Computed values

* amorphous InGaZnO4 (cooled at 270 K/ps), Ga atom (bonded to 5 O; to 4 O without the defect; 2.55 Å from the defect) at interstitial H (charge -1; as a hydroxyl; nearest metals Ga at 2.6 Å, Zn at 2.6 Å, Ga at 2.7 Å, Zn at 2.7 Å and In at 3.0 Å): r²SCAN (remark: not checked against measurements; a learned potential made the glass; it may ionize in a larger cell; metals trap two of the electrons, and in HSE06 such forms are almost never as stable as charge +1; includes a lasting rearrangement of the glass; without the cell's charged background, about 0.2 eV higher per unit of positive charge; with the core hole its sign may differ) initial-state contribution to the Ga 1s binding energy shift from the average over Ga atoms in the defect-free film 0.12 eV, initial-state Ga 1s core-level shift (CLS) from the same atom's binding energy in the pristine structure 0.19 eV